Computed values

## La2Ni4GeP3 in P4mm, no. 99
r2SCAN results
calculated band gap: 0.00 eV

## BiGaO4 in Cmmm, no. 65
HSE06 results
calculated band gap: 1.09 eV